crystal, symmetry, case, method, result
Ti6InSi, P-6m2, -, HISS, calculated band gap 0.00 eV
Na4BrCl3, Amm2, on the lattice of Ag4BrCl3, PBEsol, mean distance to the nearest neighbour 2.547 Å; mean distance from the Na site to its 4 nearest neighbours 2.584 Å